Calculated properties

Sn2AgAu2 [P3m1, trigonal], on the lattice of Pd2AgSn2 by PBEsol => density of states within about 0.2 eV of the Fermi level 0.384 states/eV per atom
TaTiZr2Si4 [Pmm2, orthorhombic] by PBEsol => density of states within about 0.2 eV of the Fermi level 0.452 states/eV per atom